Calculated properties

When ordered ZrTe2Se0.5S0.5 [Pm, #6] is calculated with r²SCAN+D3(BJ), the cell volume per atom is 27.1 Å³/atom.

We ran SevenNet-0 (machine-learned potential) on Mg2NbPb [C2/m, #12] and found that its cell volume per atom is 21.3 Å³/atom.